compound & symmetry & theory & remark & excess enthalpy over a mechanical mixture of R-3m MgSe2 and R-3m MgS2 [meV atom⁻¹] \\
\hline
MgSeS & No. 8 & r2SCAN+D4 & doubtful: it includes the strain energy of another functional's geometry & 20.81 \\